Crystal & Space group & System & Method & Remark & Result \\
\hline
VWRhPt & Pmmm & - & DFT (LDA) & - & formation energy -0.38 eV/atom \\
orthorhombic Ag2PbSeTe2 & Cmc21 & - & DFT (r2SCAN) & - & density 6.400 g/cm³; mean distance to the nearest neighbour 2.713 Å; lattice constant a 13.72 Å; lattice constant b 7.712 Å; lattice constant c 7.428 Å; mean distance from the Pb site to its 4 nearest neighbours 2.829 Å \\
Sr3SSe2 & Immm & - & DFT-PBEsol & - & formation energy -2.10 eV/atom \\
YRuGa & P-62m & - & PET-OMat-S (machine-learned potential) & - & formation energy -0.49 eV/atom \\
tetragonal LiCuInAlTe4 & I-4 & - & PET-MAD-S 1.6+D3(BJ) (machine-learned potential) & - & volume 29.3 Å³/atom \\
HfTa3Rh4 & Cm & - & DFT-PBEsol & - & bulk modulus 223 GPa \\
monoclinic Na2HgSiS3Se & Cm & - & DFT (r2SCAN) & - & density 3.988 g/cm³; mean distance to the nearest neighbour 2.364 Å; lattice constant a 7.683 Å; lattice constant b 7.791 Å; lattice constant c 6.676 Å; β of the conventional cell 110.4 ° \\
rhombohedral BaSrPtGa & R3m & 2 GPa & PET-MAD-S 1.6 (machine-learned potential) & - & lowest optical phonon at the zone centre (negative if imaginary) 60.37 cm⁻¹ \\
Hf5Cr & Cmmm & - & DFT (LDA) & doubtful: it includes the strain energy of another functional's geometry & formation energy 0.13 eV/atom \\
tetragonal Ga2AlP2As & I-4m2 & 1 GPa & SCAN & - & volume 21.0 Å³/atom \\
orthorhombic HfAuIn & Cmcm & - & optB86b-vdW & - & density of states within about 0.2 eV of the Fermi level 0.412 states/eV per atom \\
orthorhombic Ge3Si7 & Imm2 & +1% strain along [010], no Poisson relaxation & r2SCAN+rVV10 & - & energy relative to the unstrained cell 1.191 meV/atom; uniaxial stress, positive in tension 1.826 GPa \\
Si3Sn & Pm-3m & - & DFT-PBEsol & - & mean Fermi velocity 10.85 10⁵ m/s; Drude plasma energy (mean over directions) 12.91 eV; resistivity times mean free path, ρλ (mean over directions) 4.698 10⁻¹⁶ Ω m² \\
2H-AgAlO2 & - & uniaxial strain ε = +1% along [0001] & PET-OMAD-S (machine-learned potential) & - & energy relative to the unstrained cell 1.482 meV/atom; uniaxial stress, positive in tension 4.336 GPa \\
PtSnS & Pca21 & - & DFT-PBEsol & - & bulk modulus 133 GPa \\
tetragonal CuInSn & P42/mmc & - & DFT-PBEsol & - & volume 21.0 Å³/atom \\
tetragonal Ir2Ni2GeSi & P4mm & - & hybrid DFT (HSE06) & - & formation energy -0.38 eV/atom \\
tetragonal Sr5CaSn2O2 & I4/mmm & - & hybrid DFT (HSE06) & - & calculated band gap 0.00 eV \\
hexagonal VWSe2Te2 & P-6m2 & - & DFT-PBEsol & - & density of states within about 0.2 eV of the Fermi level 0.259 states/eV per atom; spin polarisation near the Fermi level -14.55 %; largest spin moment on one atom 1.171 μB \\
CuZn2Ga & P63/mmc & on the lattice of RhZn2Ga & DFT (r2SCAN) & - & density of states within about 0.2 eV of the Fermi level 0.277 states/eV per atom \\
monoclinic SnTaNbO6 & Cm & biaxially strained by +0.5% in the (001) plane & DFT (r2SCAN) & without LO-TO splitting & highest zone-center phonon frequency 846 cm-1 \\
Sr2SCl2 & R-3m & - & vdW-DF3-opt2 & without LO-TO splitting & highest zone-center phonon frequency 236 cm-1 \\
monoclinic LuAlNb2O8 & Cm & - & DFT-PBEsol & - & volume 13.3 Å³/atom \\
orthorhombic B2NP & Pmn21 & - & EV93 & - & hole mass (harmonic mean over directions) 0.366 m_e \\
In4P3Bi & P-43m & - & DFT (r2SCAN) & - & volume 28.6 Å³/atom \\
triclinic W3Nb2MoRu3Ni3 & P-1 & - & DFT (r2SCAN) & - & highest zone-centre vibration of the computed cell 253.7 cm⁻¹; energy of mixing from WMoRuNi and WNbRuNi in the Pmmm structure -4.697 meV/atom \\
monoclinic RuNiSi2 & Cm & - & MACE-MPA-0 (machine-learned potential) & - & bulk modulus 195 GPa \\
orthorhombic K2AuBr3Cl & Amm2 & - & MACE-MPA-0 (machine-learned potential) & - & transverse speed of sound in a polycrystal 1.200 km/s; elastic Debye temperature 121.4 K \\
monoclinic ZrTiS4 & P2/m & - & r2SCAN+D3(BJ) & - & lattice constant a 5.761 Å; lattice constant b 3.543 Å; lattice constant c 6.141 Å; density 3.542 g/cm³; mean distance to the nearest neighbour 2.457 Å; mean distance from S to its 3 nearest neighbours 2.492 Å \\
trigonal Ti3AlCN & P-3m1 & - & HISS & - & density of states within about 0.4 eV of the Fermi level 0.326 states/eV per atom \\
orthorhombic Si2Ge3C & Imm2 & under +1.5% shear between [010] and [100] & DFT-PBEsol & - & lowest optical phonon at the zone centre (negative if imaginary) 88.82 cm⁻¹ \\
tetragonal LiLa2AuO2Se2 & P-4m2 & biaxially strained by +2.4% in the (001) plane & DFT (r2SCAN) & - & energy relative to the unstrained cell 8.823 meV/atom; mean in-plane stress, positive in tension 2.944 GPa \\